crystal  case  method  remark  result
gaseous Ni(dmap)2  dmap: 1-dimethylamino-2-propoxo  ωB97M-V//PBE0-D3(BJ)  a ground state's spin is unsure  ground-state spin multiplicity 1
gaseous VOBr2⁺  cation of: dibromooxovanadium  ωB97M-V//ωB97X-D3(BJ)  -  spin multiplicity of the ground state 1
gaseous MnH(CO)2⁻  anion of: dicarbonylhydridomanganese  ωB97M-V//ωB97X-D3(BJ)  spin-contaminated  spin multiplicity of the ground state 4
gaseous BBr2  -  ωB97M-V//PBE0-D3(BJ)  -  ground-state spin multiplicity 2
gaseous FeOCl⁺  cation of: chlorooxoiron  ωB97M-V//ωB97X-D3(BJ)  -  spin multiplicity of the ground state 5
gaseous RhF6⁺  in loosely held pieces, cation of: rhodium hexafluoride  ωB97M-V//ωB97X-D3(BJ)  -  spin multiplicity of the ground state 1
gaseous TaF2⁺  cation of: tantalum difluoride  ωB97M-V//ωB97X-D3(BJ)  -  spin multiplicity of the ground state 3
gaseous MoOCl(NEtMe)⁻  anion of: chloro(ethylmethylamido)oxomolybdenum  ωB97M-V//ωB97X-D3(BJ)  -  spin multiplicity of the ground state 2
gaseous WOCl2⁻  anion of: dichlorooxotungsten  ωB97M-V//ωB97X-D3(BJ)  -  spin multiplicity of the ground state 2
gaseous PtOF  name: fluorooxoplatinum  ωB97M-V//ωB97X-D3(BJ)  a ground state's spin is unsure  spin multiplicity of the ground state 4
gaseous WCl5  -  ωB97M-V//PBE0-D3(BJ)  spin-orbit coupling is treated only roughly  ground-state spin multiplicity 2
gaseous PtF  -  ωB97M-V//PBE0-D3(BJ)  -  ground-state spin multiplicity 2
gaseous Nb(OEt)3  name: triethoxoniobium  ωB97M-V//ωB97X-D3(BJ)  -  spin multiplicity of the ground state 1
gaseous Sn(dmamp)2  dmamp: 1-dimethylamino-2-methyl-2-propoxo  ωB97M-V//PBE0-D3(BJ)  -  ground-state spin multiplicity 1
gaseous Hf(MeCp)2  name: bis(methylcyclopentadienyl)hafnium  ωB97M-V//ωB97X-D3(BJ)  a ground state's spin is unsure  spin multiplicity of the ground state 3
gaseous TaOF2⁺  cation of: difluorooxotantalum  ωB97M-V//ωB97X-D3(BJ)  -  spin multiplicity of the ground state 1
gaseous MoCl2(OEt)  name: dichloro(ethoxo)molybdenum  ωB97M-V//ωB97X-D3(BJ)  -  spin multiplicity of the ground state 4
gaseous Rh(dmae)⁺  cation of: (2-dimethylaminoethoxo)rhodium  ωB97M-V//ωB97X-D3(BJ)  -  spin multiplicity of the ground state 2
gaseous Ru(acnac)2  acnac: 4-methylamino-3-penten-2-onato  ωB97M-V//PBE0-D3(BJ)  -  ground-state spin multiplicity 3
gaseous Mo(NtBu)F2⁺  cation of: (tert-butylimido)difluoromolybdenum  ωB97M-V//ωB97X-D3(BJ)  -  spin multiplicity of the ground state 2
gaseous MnCl3⁻  anion of: manganese trichloride  ωB97M-V//ωB97X-D3(BJ)  -  spin multiplicity of the ground state 6
gaseous MoCl(NCMe)⁺  cation of: (acetonitrile)chloromolybdenum  ωB97M-V//ωB97X-D3(BJ)  -  spin multiplicity of the ground state 5
gaseous AlHCl⁻  anion of: chlorohydridoaluminium  ωB97M-V//ωB97X-D3(BJ)  -  spin multiplicity of the ground state 1
gaseous RhH2Cl⁻  anion of: chlorodihydridorhodium  ωB97M-V//ωB97X-D3(BJ)  -  spin multiplicity of the ground state 2
gaseous SiOF⁺  cation of: fluorooxosilicon  ωB97M-V//ωB97X-D3(BJ)  -  spin multiplicity of the ground state 1
gaseous Rh(iPr-amd)(C2H4)2  iPr-amd: N,N'-diisopropylacetamidinato  ωB97M-V//PBE0-D3(BJ)  -  ground-state spin multiplicity 1
gaseous Fe(iPr-amd)⁻  anion of: (N,N'-diisopropylacetamidinato)iron  ωB97M-V//ωB97X-D3(BJ)  -  spin multiplicity of the ground state 5
gaseous PI2⁺  cation of: phosphorus diiodide  ωB97M-V//ωB97X-D3(BJ)  -  spin multiplicity of the ground state 1
gaseous HfMeCl2⁺  cation of: dichloro(methyl)hafnium  ωB97M-V//ωB97X-D3(BJ)  -  spin multiplicity of the ground state 1
gaseous Sn(SH)3⁺  cation of: tris(sulfanyl)tin  ωB97M-V//ωB97X-D3(BJ)  -  spin multiplicity of the ground state 1
gaseous Rh(hfac)(C2H4)⁺  cation of: (ethylene)(hexafluoroacetylacetonato)rhodium  ωB97M-V//ωB97X-D3(BJ)  -  spin multiplicity of the ground state 2
gaseous TiCl2Br⁺  cation of: bromodichlorotitanium  ωB97M-V//ωB97X-D3(BJ)  -  spin multiplicity of the ground state 1